Computed values

formula, space group, system, method, thermopower S with 1e+18 carriers/cm³ at 900 K [uV/K], thermopower S with 1e+19 carriers/cm³ at 900 K [uV/K], thermopower S with 1e+20 carriers/cm³ at 900 K [uV/K], thermopower S with 1e+21 carriers/cm³ at 900 K [uV/K]
tetragonal AgMg2InTe4, I-42m, holes in the valence band, HSE06+SOC, 657, 459, 266, 106